{"compound": "pristine W(110)", "system": "surface W atom (bonded to 10 W, and to N of the adsorbate; 0.1 Å above the adsorbate-free surface's top heavy atom; one of 2 alike) beside reacted Sn(NMe2)4 (split into C4H12N2Sn (on W) and 2 × C2H6N (on W)), at a coverage of 0.88/nm²", "method": "r2SCAN on r2SCAN+rVV10 geometries", "remark": "other products may be lower", "atoms-in-molecules (AIM) charge on W in the ground state [e]": 0.30, "final-state Bader charge of W, including the core-hole charge [e]": -0.29}